First-principles data

clean Ru(0001) surface, reaction [C4H9S]* + CoCp(CO)2 → [C4H9S]Co(C5H5)(CO)* + CO (CoCp(CO)2 = dicarbonyl(cyclopentadienyl)cobalt) at a full inhibitor layer of butanethiol (bound by BuSH → C4H9S* + ½ H2; 5.7 per nm²), less one molecule per cell,, 1.57 nm² supercell by optB88-vdW//r2SCAN+rVV10 (remark: not checked against measurements; a spectator ligand has slipped on or left its metal; other bonds change too) -> ΔE, separated reactants → separated products 0.93 eV
decomposition of chemisorbed SiBr into bromine and silicon adatoms on Mo(110) pre-covered with 14.3 silicon atoms per nm², surface cell area 1.12 nm² by RPBE//rev-vdW-DF2 (remark: not checked against measurements; the surface itself rearranges; the layer rearranges into a higher form than its reference, and a lower one may exist) -> ΔEr (each adsorbed species calculated separately) 0.13 eV